First-principles data

formula & system & theory & remark & result \\
\hline
AlN(10-10), with one NH2 on each top Al and one H on each top N & reaction N-AlCl2* + H → N-AlCl* + HCl (ligand's removal by a hydrogen atom; following N-H* + AlCl3 → N-AlCl2* + HCl; the grafted Al is bonded to one N and two NH2 of the surface), 0.93 nm² cell & ωB97M-V//r²SCAN+rVV10 & not checked against measurements & E$_{ads}$ of the unreacted molecule (negative = bound) 0.03 eV; energy of the separated products relative to the separated reactants 1.10 eV; energy of reaction from isolated reactants to adsorbed products, before any product desorbs 0.95 eV; energy needed to release the adsorbed product into the gas phase 0.15 eV \\
the gas-phase ligand exchange WF6 + SiH(CH3)3 → WHF5 + SiF(CH3)3 & - & PBE0-D3(BJ)//ωB97X-D3(BJ) & not checked against measurements; part of the path wasn't followed, so the barrier may be higher & enthalpy of the singlet transition state relative to the separated reactants at 298 K 79.0 kJ/mol \\